First-principles data

- O vacancy with added H and F near the interface of HfO2/SiO2 on Si(001), located 0.1 Å into the amorphous SiO₂ film from interface 1, the upper (001) silicon surface: HISS (remark: one site in one model; not checked against measurements) binding energy (positive if bound) relative to free H and F atoms, charge 0 before and after 7.27 eV, binding energy (positive if bound) relative to a free H atom and a free F atom (Fermi level at the VBM of Si) 7.27 eV, binding energy (positive if bound) relative to a free H atom and a free F atom (Fermi level at mid-gap of Si) 7.27 eV, binding energy (positive if bound) relative to a free H atom and a free F atom (Fermi level at the CBM of Si) 7.27 eV